Calculated properties

| Crystal | Symmetry | Case | Theory | Energy of formation [eV] |
|---|---|---|---|---|
| gamma-Nb5Si3 | - | neutral Nb vacancy defect, site 4d at 1/3 2/3 0, Nb-rich | DFT-r2SCAN | 2.46 |
| Ca2O4Zr | Pbam | neutral O vacancy defect, site 4g at 0.23 0.04 0, O-rich | DFT-r2SCAN | 7.01 |